formula	space group	theory	mean nearest-neighbour (NN) distance of rhodium for a coordination number of 10 [Å]	mean nearest-neighbour (NN) distance of iridium for a coordination number of 10 [Å]
Ca₄IrRh₃Ag₂ intermetallic	#8	r2SCAN	2.916	2.908